Within r2SCAN+rVV10, orthorhombic BeHN [Pmn21, no. 31] is found to have a mean atomic volume of 8 Å³ per atom. orthorhombic HfHo2N2O2 [Pbam, no. 55] was studied in r²SCAN, where its mean atomic volume equals 13 Å³ per atom. Within r2SCAN+U, hexagonal K3Ni2O6Sb [P63/mcm, no. 193] is found to have a mean atomic volume of 13 Å³ per atom. tetragonal Be2N8Si5 [P-42m, no. 111] was studied in r²SCAN, where its mean atomic volume equals 9 Å³ per atom.